First-principles data

r²SCAN run on Hf2Co3Ir (R-3m, No. 166) finished: main component V_zz of the EFG tensor at Hf = 2.78 ×10²¹ V/m², Hf quadrupolar coupling constant C_Q (absolute value) = 226 MHz, Hf NQR frequency ν_NQR (highest line) = 48.5 MHz
r²SCAN run on BaRh2Sn (P63/mmc, No. 194) finished: E above hull = 23 meV/atom
r²SCAN run on Sc2TiNiIr2Al3 (Amm2) finished: main component V_zz of the EFG tensor at Ir = 23.4 ×10²¹ V/m², η_Q(Ir) = 0.77, Ir quadrupolar coupling constant C_Q (absolute value) = 462 MHz, Ir NQR frequency ν_NQR (highest line) = 253 MHz
r²SCAN with spin–orbit coupling run on Ag3SnP7 (P21/m, No. 11) (remark: The undoped crystal's own electrons and holes change the coefficient by 10 μV/K or more up to 10¹⁸ per cm³ at 600 K and up to 10¹⁹ at 900 K, and the second set's often at heavier doping and lower temperature too. Those values hang on the gap, and on giving electrons and holes the same relaxation time. r2SCAN usually makes a gap too narrow. HSE06 gives these bands a gap of 1.09 eV) finished: intrinsic Seebeck coefficient at 300 K with DOS scattering = -601 μV/K